When Sc3Ni7Al2 (R-3m, #166) is calculated with r²SCAN, the nearest neighbours (Ni–Ni) is 2.38 Å, the nearest neighbours (Ni–Al) is 2.40 Å, the nearest neighbours (Sc–Ni) is 2.79 Å and the nearest neighbours (Sc–Al) is 2.86 Å.
When KNi(CO3)2 (R-3, #148) is calculated with r2SCAN+U, the nearest neighbours (C–O) is 1.28 Å, the nearest neighbours (Ni–O) is 2.03 Å and the nearest neighbours (K–O) is 2.70 Å.
When slawsonite (SrAl2Si2O8) is calculated with r²SCAN, the nearest neighbours (Si–O) is 1.61 Å, the nearest neighbours (Al–O) is 1.73 Å and the nearest neighbours (Sr–O) is 2.59 Å.
When Ag4OF3 (C2/m, #12) is calculated with r²SCAN, the nearest neighbours (Ag–O) is 2.13 Å and the nearest neighbours (Ag–F) is 2.34 Å.
When WTe4Cl (P-1) is calculated with r2SCAN+rVV10, the nearest neighbours (Te–Te) is 2.68 Å, the nearest neighbours (W–Te) is 2.73 Å and the nearest neighbours (Te–Cl) is 2.77 Å.
When K2Mg3H8 (C2/m) is calculated with r²SCAN, the nearest neighbours (Mg–H) is 1.93 Å and the nearest neighbours (K–H) is 2.54 Å.
We ran r2SCAN+U on Sr2CoGaO5 (Cmc21, #36) and found that its nearest neighbours (Co–O) is 1.79 Å, its nearest neighbours (Ga–O) is 1.82 Å and its nearest neighbours (Sr–O) is 2.50 Å.
When BaAg(SO4)2 (C2/m, #12) is calculated with r²SCAN, the nearest neighbours (S–O) is 1.44 Å, the nearest neighbours (Ag–O) is 2.19 Å and the nearest neighbours (Ba–O) is 2.74 Å.
When K2Hf2S5 (C2/c) is calculated with r2SCAN+rVV10, the nearest neighbours (Hf–S) is 2.39 Å and the nearest neighbours (K–S) is 3.04 Å.
When Na4Ag3Br8 (C2/m, #12) is calculated with r2SCAN+rVV10, the nearest neighbours (Ag–Br) is 2.71 Å and the nearest neighbours (Na–Br) is 2.81 Å.
We ran r²SCAN on YZr2Ni (P4mm, #99) and found that its nearest neighbours (Zr–Ni) is 2.69 Å, its nearest neighbours (Y–Ni) is 3.01 Å and its nearest neighbours (Zr–Zr) is 3.12 Å.
We ran r²SCAN on Sr6Zn2N (P21/c, #14) and found that its nearest neighbours (Sr–N) is 2.58 Å and its nearest neighbours (Sr–Zn) is 3.29 Å.
When KCuMgCl5 (C2/c) is calculated with r2SCAN+U+rVV10, the nearest neighbours (Cu–Cl) is 2.25 Å, the nearest neighbours (Mg–Cl) is 2.41 Å and the nearest neighbours (K–Cl) is 3.07 Å.
We ran r2SCAN+rVV10 on SbCl3 (Pnma, #62) and found that its nearest neighbours (Sb–Cl) is 2.37 Å.
We ran r2SCAN+U on La5Ti4O15 (P21/c, #14) and found that its nearest neighbours (Ti–O) is 1.86 Å and its nearest neighbours (La–O) is 2.47 Å.
When Sr3Au2Zn2P4 (P-3m1, #164) is calculated with r²SCAN, the nearest neighbours (Au–P) is 2.46 Å, the nearest neighbours (Zn–P) is 2.46 Å and the nearest neighbours (Sr–P) is 3.11 Å.
We ran r²SCAN on Ca2Zn4Ga3Sn (P-4m2, #115) and found that its nearest neighbours (Zn–Ga) is 2.43 Å, its nearest neighbours (Zn–Sn) is 2.70 Å and its nearest neighbours (Ca–Ga) is 3.21 Å.
We ran r2SCAN+U on NaBaCe2(CO3)4F (P63/mmc) and found that its nearest neighbours (C–O) is 1.28 Å, its nearest neighbours (Ce–F) is 2.37 Å, its nearest neighbours (Na–O) is 2.37 Å and its nearest neighbours (Ba–O) is 2.96 Å.
We ran r²SCAN on ScZrGa (I4mm, #107) and found that its nearest neighbours (Sc–Ga) is 2.93 Å and its nearest neighbours (Zr–Ga) is 2.94 Å.
We ran r²SCAN on Mg6IrPd5 (Cmmm, #65) and found that its nearest neighbours (Mg–Ir) is 2.68 Å and its nearest neighbours (Mg–Pd) is 2.70 Å.
When C14H7N4O12Rb (P-1, #2) is calculated with r2SCAN+rVV10, the nearest neighbours (C–H) is 1.08 Å, the nearest neighbours (O–H) is 1.09 Å, the nearest neighbours (C–O) is 1.22 Å, the nearest neighbours (O–N) is 1.22 Å, the nearest neighbours (C–C) is 1.38 Å and the nearest neighbours (Rb–O) is 2.75 Å.
We ran r²SCAN on RhRuTe4 (P21/c, #14) and found that its nearest neighbours (Ru–Te) is 2.65 Å and its nearest neighbours (Rh–Te) is 2.68 Å.
We ran r²SCAN on BaCu5Al2 (Immm, #71) and found that its nearest neighbours (Cu–Cu) is 2.36 Å, its nearest neighbours (Cu–Al) is 2.42 Å and its nearest neighbours (Ba–Cu) is 3.27 Å.
We ran r²SCAN on YMg12 (I4/mmm) and found that its nearest neighbours (Mg–Mg) is 2.93 Å and its nearest neighbours (Y–Mg) is 3.59 Å.